Crystal & Symmetry & Functional & Remark & Energy of mixing from Pb2Ge2Se3Te3 and Pb2Ge2S3Te3 in the Cm structure [meV/atom] \\
\hline
Pb2Ge2Se2STe3 & Cm, No. 8 & optB88-vdW & doubtful: it includes the strain energy of another functional's geometry & -4.515 \\